Simulation summary

Calculations on a Mn_Ni center (site 3 of 3) in intermetallic WNi₇ [P-6m2] (1/21 substitution) with PBEsol yield a substitution energy E_sub of 0.21 eV. Calculations on zinc-blende beryllium polonide (110) (10.3 Å thin film) with PET-MAD-S 1.6 (machine-learned potential) yield an E_surf of 0.41 J/m2. With PBEsol, we obtain for a Ga_Al center (next to 12 Al) in intermetallic Cu₂Al₅ [R-3m] (1/35 substitution) a DOS near E_F (about ±0.4 eV) of 0.352 states/eV per atom. Calculations on a P_S center (site 1 of 3) in MoSTe [P3m1] (1/12 substitution) with r2SCAN+D3(BJ)-ATM+SOC yield a substitution energy E_sub of 1.37 eV. Calculations on intermetallic Pd₈In (110) [I4/mmm] (5.9 Å thin film) with HSE06 yield a DOS near E_F (about ±0.2 eV) of 0.611 states/eV per atom. Calculations on Rh substituting for Hf in 1T-HfS2 [P-3m1] (1 in 9) with HSE06+D3(BJ) yield a substitution energy E_sub of 4.91 eV. Calculations on a V_Ir⁰ center in intermetallic Hf₅IrNi₂ [Fmmm] (32-atom supercell) with r²SCAN yield a mean radial displacement of the defect's first coordination shell (positive outward) of -0.027 Å and a largest atomic shift in the host crystal of 0.100 Å. With HSE06, we obtain for a V_S⁰ center in AuLaSrSTe₂ [Cmcm] (36-atom supercell) a computed max. energy gap near E_F of 1.387 eV and a computed E_gap (HOMO-LUMO) of 1.387 eV. With r²SCAN, we obtain for Y2Pt6P [R-3m] a ΔE_f of -1.11 eV/atom. With PBEsol, we obtain for a Sb_Cr center in chromium platinum phosphide CrPt₅P [P4/mmm] (1/4 substitution) a DOS near E_F (about ±0.4 eV) of 0.638 states/eV per atom, a spin polarization ratio near the Fermi energy of 59.13 %, a M_tot per cell of 10.99 μB and a largest atomic spin magnetic moment of 3.191 μB. With HISS, we obtain for intermetallic Y₂IrIn (110) [P4/mmm] (7.3 Å thin film) a DOS near E_F (about ±0.2 eV) of 0.660 states/eV per atom. With PBEsol, we obtain for intermetallic LaTiIr₂Ga (100) [I-4m2] (8.1 Å thin film) a DOS near E_F (about ±0.2 eV) of 0.929 states/eV per atom. With rev-vdW-DF2, we obtain for Ti₂HfC₂N (11-20) [P3m1] (9.3 Å thin film) (remark: doubtful: it includes the strain energy of another functional's geometry) an E_surf of 3.71 J/m2. Calculations on K substituting for Ti in ilmenite NiTiO3 [R-3] (1 in 8) with r²SCAN (remark: not the ground state) yield a M_tot per cell of 13 μB and a largest atomic spin magnetic moment of 1.654 μB. With r²SCAN, we obtain for a Cd_Ga center (8-fold site) in intermetallic Y₂Pt₄NiGa₃ [C222] (1/9 substitution) a DOS near E_F (about ±0.4 eV) of 0.496 states/eV per atom. Calculations on a V_As⁰ center (3-fold site) in barium magnesium aluminum arsenide Ba₂MgAl₂As₄ [C2/m] (36-atom supercell) with LDA yield a computed max. energy gap near E_F of 0.237 eV and a computed E_gap (HOMO-LUMO) of 0.000 eV.